First-principles data

compound	space group	case	method	result
GaAl3N2As2	Cm	-1.5% biaxial strain in the (010) plane	r2SCAN	volume 15.4 Å³ per atom
SrCoMgGa2	P4/mmm	-	r2SCAN	crystallographic density Dx 5.026 g/cc; mean NN distance 2.522 Å; a-axis length 4.631 Å; c-axis lattice parameter 4.781 Å; Mg-site bond length averaged over the 2 nearest neighbours 2.391 Å